First-principles data

At the r²SCAN+rVV10 level, a top Al atom (originally bonded to 3 F and 3 O) carrying 2 SCH3 (the surface has 2 F fewer) on fluorinated α-Al₂O₃(0001) with 10.2 F/nm² (in a rebuilt form of the surface, 1.37 nm² cell) (remark: the surface has many rebuilt forms, and lower ones may exist) shows a q_Bader(Al) of 2.54 e, a Σq_Bader over the ligands of -1.48 e, a Δz(Al), outward positive of 0.09 Å, a shortest Al–surface bond length of 1.76 Å and a residual coordination number of the Al atom to the surface of 4.